{"formula": "Cu₂AlCrO₄", "sg": "P3̄m1", "xc": "r²SCAN+U", "twist of the spin spiral [° per nm]": 828}
{"formula": "K₂Ta₃Br₉", "sg": "C2/m", "xc": "HSEsol", "computed least direct gap [eV]": 1.88, "density [g/cm³]": 5.36, "energy above competing phases [meV/atom]": -22}
{"formula": "FeMoO3", "sg": "R3c", "xc": "r²SCAN+U", "bulk modulus [GPa]": 202}
{"formula": "Ba2Ti2Te5", "sg": "P2/c", "xc": "r²SCAN", "density [g/cm³]": 5.35, "energy above competing phases [meV/atom]": 60, "cohesive energy [eV/atom]": 4.11, "states at Fermi level [per eV per atom]": 0.25}
{"formula": "Ti₈OsCu₂Te", "sg": "C2/m", "xc": "HSE06+D3", "net moment [μB/atom]": 0.00}
{"formula": "T′-phase lanthanum copper oxide", "xc": "r²SCAN+U", "shear modulus [GPa]": 65, "Young's modulus [GPa]": 169, "expt.": "La2CuO4 (Cmce): shear modulus 63 GPa (ceramic, corrected to zero porosity), Young's modulus 161.1 GPa (ceramic, corrected to zero porosity)"}
{"formula": "BaSnVN₃", "sg": "P2₁/c", "xc": "r²SCAN", "net moment [μB/atom]": 0.00}
{"formula": "W₆B", "sg": "Cmcm", "xc": "r²SCAN", "net moment [μB/atom]": 0.00}
{"formula": "NiAlGe₂", "sg": "P3̄m1", "xc": "r²SCAN", "density [g/cm³]": 5.49, "energy above competing phases [meV/atom]": 38, "cohesive energy [eV/atom]": 4.30, "states at Fermi level [per eV per atom]": 0.21}
{"formula": "CrIrSi₂", "sg": "Pmn2₁", "xc": "r²SCAN", "largest atomic moment [μB]": 2.30, "magnetisation [T]": 0.00, "lead of parallel spins over the best other order [meV per magnetic atom]": -13}
{"formula": "Al₂RuO₆", "sg": "Pnma", "xc": "r²SCAN", "remark": "the magnetic order is undecided", "largest atomic moment [μB]": 1.07, "magnetisation [T]": 0.25, "size of the spin polarisation at Fermi level [%]": 100, "lead of parallel spins over the best other order [meV per magnetic atom]": 0.0}
{"formula": "monoclinic ZrO2", "sg": "P21/c", "case": "(11-1) surface", "xc": "r²SCAN", "ionization energy [eV]": 6.83}